Computed values

## C15 GdFe2(100), top layer 2 Fe, then Gd
r2SCAN results
WF: 3.50 eV

## VCoGe(210) (space group No. 62), top layer Ge, then V
r2SCAN results
WF: 4.78 eV